Formula, Case, Theory, Remark, Electronic contribution to the mean static polarizability [Å³]
gaseous Zn(SiMe3)2, name: bis(trimethylsilyl)zinc, ωB97M-V without VV10//ωB97X-D3(BJ), not checked against measurements, 25.2
gaseous Ir(MeCp)(cod), "name: (1,5-cyclooctadiene)(methylcyclopentadienyl)iridium", ωB97M-V without VV10//ωB97X-D3(BJ), not checked against measurements, 27.6
gaseous Co(allyl)(CO)3, name: (allyl)tricarbonylcobalt, ωB97M-V without VV10//ωB97X-D3(BJ), not checked against measurements, 16.1
gaseous Fe(C2Me2)(CO)3, name: (2-butyne)tricarbonyliron, ωB97M-V without VV10//ωB97X-D3(BJ), not checked against measurements, 18.3
gaseous SnCl3Br, name: bromotrichlorotin, ωB97M-V without VV10//ωB97X-D3(BJ), not checked against measurements, 15.0
gaseous FeF2(CO), name: carbonyldifluoroiron, ωB97M-V without VV10//ωB97X-D3(BJ), not checked against measurements, 5.62
gaseous ZnCl2(NMe3), name: dichloro(trimethylamine)zinc, ωB97M-V without VV10//ωB97X-D3(BJ), not checked against measurements, 14.7
gaseous Al(EtCp)Me2, name: (ethylcyclopentadienyl)dimethylaluminium, ωB97M-V without VV10//ωB97X-D3(BJ), not checked against measurements, 18.9
gaseous AlMe2Et, name: ethyldimethylaluminium, ωB97M-V without VV10//ωB97X-D3(BJ), not checked against measurements, 11.7
gaseous [AlF3]2, name: aluminium trifluoride dimer, ωB97M-V without VV10//ωB97X-D3(BJ), not checked against measurements, 5.82
gaseous In(NEtMe)2, name: bis(ethylmethylamido)indium, ωB97M-V without VV10//ωB97X-D3(BJ), not checked against measurements, 22.5
gaseous V(OH)4, name: tetrahydroxovanadium, ωB97M-V without VV10//ωB97X-D3(BJ), not checked against measurements, 8.02
gaseous Ru(allyl)Cl(CO), name: (allyl)(carbonyl)chlororuthenium, ωB97M-V without VV10//ωB97X-D3(BJ), not checked against measurements, 14.9
gaseous BeS, name: beryllium monosulfide, ωB97M-V without VV10//ωB97X-D3(BJ), not checked against measurements, 7.46
gaseous BMe2(OCH2CF3), "name: dimethyl(2,2,2-trifluoroethoxy)borane", ωB97M-V without VV10//ωB97X-D3(BJ), not checked against measurements, 10.6
gaseous GaF3(thf), name: trifluoro(tetrahydrofuran)gallium, ωB97M-V without VV10//ωB97X-D3(BJ), not checked against measurements, 11.0